Q: What does hybrid DFT (HSE06) give for threefold-coordinated oxygen vacancy adjacent to Sc in polar HfO₂ at Δμ(O) = −3 eV (remark: Fermi level 2 eV below the conduction edge)?
A: The formation energy is 2.59 eV.

Q: What does hybrid DFT (HSE06) give for fourfold Cl beside Ti and Si in Y2O3 at Δμ(O) = −4.2 eV (remark: Fermi level 2 eV below the conduction edge)?
A: The formation energy is 1.61 eV.